First-principles data

Boltzmann equation in PET-MAD, on a structure that the potential relaxed and DFT didn't run on ZrTe4 (P4/mcc), temperature: 300, grain: 50 (remark: without scattering by electrons; metallic, and in good metals electrons carry most of the heat; the lattice part leaves out scattering by electrons, so may be too high) finished: b-axis lattice thermal conductivity at room temperature (machine-learned interatomic potential, phonon BTE) = 3.46 W/m·K, lattice contribution to the c-axis thermal conductivity at room temperature from Boltzmann transport theory with a machine learning potential (MLP) = 5.84 W/m·K, mean phonon thermal conductivity κ_ph at room temperature and 50 nm grain size from the Boltzmann transport equation with a machine-learned interatomic potential = 1.92 W/m·K